HSE06 predicts that the (0001) face of Nb$_4$W$_3$ (No. 166) (19.4 Å film) (remark: doubtful: it includes the strain energy of another functional's geometry) has a surface formation energy of 3.4 J/m2.
HSE06 gives the (110) face of MnFeNiGa (No. 216) (4.0 Å film) (remark: doubtful: it includes the strain energy of another functional's geometry) a surface formation energy of 0.8 J/m2.
PET-OMat-S (machine-learned potential) gives the (100) face of RuRh$_2$Pt (No. 139) (9.5 Å film) a surface formation energy of 2.5 J/m2.
PBEsol predicts that the (10-11) face of Ti$_2$V$_2$W$_3$ (No. 166) (7.5 Å film) has a surface formation energy of 2.9 J/m2.